compound & space group & system & functional & remark & result & experiment \\
\hline
C54 TiGe2 & Fddd & - & rev-vdW-DF2 & - & average DOS within approximately ±0.2 eV of the Fermi level 0.371 states/eV per atom & - \\
Fe & Fm-3m & - & PBEsol & doubtful & average DOS within approximately ±0.2 eV of the Fermi level 1.627 states/eV per atom; mean carrier speed at the Fermi energy 3.753 10⁵ m/s; highest spin moment of any atom 0.000 μB & Fe (γ (fcc), Fm-3m): ordered moment 0.7 μB (for Fe, approximate, metastable γ-Fe at low temperature) \\
InBi & P4/nmm & (100) surface, 14.7 Å film & PBE & doubtful & average DOS within approximately ±0.2 eV of the Fermi level 0.501 states/eV per atom & - \\
AuCd3 & Pm-3m & (111) surface, 7.4 Å film & PBEsol & doubtful & average DOS within approximately ±0.2 eV of the Fermi level 0.310 states/eV per atom & - \\
Al6 Mo1 Ti1 & C2/m & (010) surface, 3.8 Å slab & rev-vdW-DF2 & - & average DOS within approximately ±0.2 eV of the Fermi level 1.105 states/eV per atom & - \\
Nb1 S4 W1 & Cm & - & LDA & - & average DOS within approximately ±0.2 eV of the Fermi level 0.456 states/eV per atom & - \\
PtAl & P4/mmm & (110) surface, 13.7 Å film & AM05 & - & average DOS within approximately ±0.2 eV of the Fermi level 0.333 states/eV per atom & - \\
Hf2 Ni1 Ru1 & P4/mmm & (110) surface, 4.5 Å slab & PBE & - & average DOS within approximately ±0.2 eV of the Fermi level 0.648 states/eV per atom & - \\
N4 Ti3 Zr1 & R-3m & - & r2SCAN & - & average DOS within approximately ±0.2 eV of the Fermi level 0.397 states/eV per atom & - \\
S2 Se3 Sn3 Te1 & Cm & isolated sheet, layer count 2 & PBE+D3(BJ) & - & average DOS within approximately ±0.2 eV of the Fermi level 0.103 states/eV per atom & - \\
MoSi2-type Au2Al & I4/mmm & (110) surface, 11.7 Å film & LDA & - & average DOS within approximately ±0.2 eV of the Fermi level 0.242 states/eV per atom & - \\
As2 Co2 La1 & I4/mmm & (101) surface, 11.4 Å slab & rSCAN & - & average DOS within approximately ±0.2 eV of the Fermi level 0.683 states/eV per atom; spin polarization near E$_{F}$ -12.70 %; highest spin moment of any atom 1.212 μB & - \\
Cu1 O1 & P4$_{2}$/mmc & (101) surface, 10.1 Å slab & LDA+U & - & average DOS within approximately ±0.2 eV of the Fermi level 0.506 states/eV per atom & - \\
Hf3Ge2 & P4/mbm & (100) surface, 14.2 Å film & rVV10 & - & average DOS within approximately ±0.2 eV of the Fermi level 0.812 states/eV per atom & - \\
Ba1 Pt1 Si3 & I4mm & - & RPBE & - & average DOS within approximately ±0.2 eV of the Fermi level 0.331 states/eV per atom & - \\
NiAl & - & (110) film, about 12 Å thick, with Si for the outermost Al & LDA & - & average DOS within approximately ±0.2 eV of the Fermi level 0.402 states/eV per atom & - \\
In2 P1 Sb1 & R-3m & (11-20) surface, 3.9 Å slab & PBEsol & doubtful & average DOS within approximately ±0.2 eV of the Fermi level 0.309 states/eV per atom & - \\
AlB2-type YB$_{2}$ & - & - & LDA+SOC & - & average DOS within approximately ±0.2 eV of the Fermi level 0.330 states/eV per atom; mean carrier speed at the Fermi energy 6.038 10⁵ m/s & - \\
Fe2 Ge1 Si1 & Pmn2$_{1}$ & (010) surface, 16.5 Å slab & PBEsol & - & average DOS within approximately ±0.2 eV of the Fermi level 0.768 states/eV per atom; spin polarization near E$_{F}$ -39.25 %; highest spin moment of any atom 2.067 μB & - \\
C3 N3 Nb1 Ta5 & Amm2 & (010) surface, 13.6 Å slab & PBEsol & - & average DOS within approximately ±0.2 eV of the Fermi level 0.345 states/eV per atom & - \\
WMo3 & R-3m & - & LDA & - & average DOS within approximately ±0.2 eV of the Fermi level 0.592 states/eV per atom; mean carrier speed at the Fermi energy 7.446 10⁵ m/s & - \\
rock-salt HfC & Fm-3m & (110) surface, 13.0 Å film & PBEsol & - & average DOS within approximately ±0.2 eV of the Fermi level 0.315 states/eV per atom & - \\
B1 Co1 Fe1 & Ima2 & - & PBE & - & average DOS within approximately ±0.2 eV of the Fermi level 0.647 states/eV per atom; spin polarization near E$_{F}$ -24.33 %; highest spin moment of any atom 2.108 μB & - \\
Nb1 O4 Ti1 & I-4m2 & (100) surface, 7.8 Å slab & PBE & doubtful & average DOS within approximately ±0.2 eV of the Fermi level 0.174 states/eV per atom & - \\